1. BaZn2Al (R3m), neutral Al-on-Zn antisite (site 1 of 2), 32-atom cell: DFT-r2SCAN mean outward shift of the defect site's first shell of neighbours 0.016 Å, largest shift of a host atom 0.148 Å
2. Pt2Pd4GeSi2 (P1): DFT-r2SCAN density of states within about 0.4 eV of the Fermi level 0.208 states/eV per atom
3. Mg$_{2}$NiCu$_{3}$ (R$\bar{3}$m, #166), Zn substituting for Mg (Zn$_{\mathrm{Mg}}$), 1 in 8: DFT-HSE06 density of states within about 0.4 eV of the Fermi level 0.272 states/eV per atom
4. chalcopyrite MgGeP$_{2}$, In substituting for Ge (In$_{\mathrm{Ge}}$), 1 in 10: DFT-r2SCAN lattice constant a 5.777 Å, lattice constant c 10.72 Å, mean distance from the doped site to its 4 nearest neighbours 2.527 Å, change in volume per atom 1.349 %